When a surface O atom (bonded to 2 Si, and to Al of the adsorbate; 1.5 Å below the adsorbate-free surface's top heavy atom) beside intact adsorbed AlCl3 on α-cristobalite SiO2(101) with 4.9 Si-CH3 per nm² (coverage 0.61 per nm²) is calculated with r²SCAN+rVV10, the minimum O–Si bond length is 1.72 Å, the length of the longest oxygen–silicon bond is 1.73 Å and the d(O–Al_ads) is 1.93 Å.